First-principles data

We ran r2SCAN on the (11-20) surface of CdZnSe2 (R3m) (4.1 Å film) and found that its surface energy is 0.29 J m-2. When the (010) surface of Y3Ag2Si4 (C2/m) (4.2 Å film) is calculated with r2SCAN, the surface energy is 1.20 J m-2. We ran BEEF-vdW on ordered TaW₀.₈Mo₀.₂(101) (P4/mmm) (film thickness 12.6 Å) (remark: doubtful: it includes the strain energy of another functional's geometry) and found that its surface energy is 3.52 J m-2. We ran r2SCAN on YCr₂O₆(112̄0) (P3̄1m) (film thickness 9.8 Å) (remark: doubtful) and found that its surface energy is 0.44 J m-2.